bare Ru(0001) slab, reaction RuO4 → RuO3* + O* at a full inhibitor layer of N,N-dimethylaniline (bound by PhNMe2 → C8H10N* + ½ H2; 1.9 per nm²), less one molecule per cell,, 1.57 nm² cell by optB88-vdW//r2SCAN+rVV10 (remark: not checked against measurements; its electronic state is in doubt) -> energy of the adsorbed products relative to the separated reactants -5.14 eV